formula	symmetry	theory	remark	result	measured
BaTeWO₆	P3	PET-OMAD-S+D3(BJ) (machine-learned potential)	without LO-TO splitting	highest zone-center phonon frequency 838 cm⁻¹	-
HfRuVN₃	Imm2	DFT (LDA)	doubtful: it includes the strain energy of another functional's geometry	formation energy -1.29 eV per atom	-
Ac₂AlInTe₄	Pm	PET-OMat-S (machine-learned potential)	-	bulk modulus 41 GPa	-
CaNb2O6	C2/m	SCAN	doubtful: it includes the strain energy of another functional's geometry	formation energy -3.03 eV per atom	CaNb2O6 (Pbcn): formation enthalpy = -3.0807 eV/atom (298 K)